DFT results

compound & space group & system & theory & electrical resistivity at 300 K [μΩ-cm] \\
\hline
zirconium vanadium boride ZrV3B4 & No. 25 & keeping the ZrTa3B4 lattice & r2SCAN meta-GGA & 52.7 \\
Ca-Ag-Ga compound CaAg5Ga & No. 119 & - & DFT (PBEsol) & 18.1 \\
Ru-Rh-Al compound Ru3RhAl4 & No. 65 & - & DFT (PBEsol) & 8.8 \\
Ca-Ta-Ir compound CaTaIr & No. 129 & keeping the CaHfIr lattice & r2SCAN meta-GGA & 17.1 \\